First-principles data

formula & symmetry & theory & calculated direct band gap [eV] \\
\hline
GeSi4C5 & I-4m2 & mBJ & 2.550 \\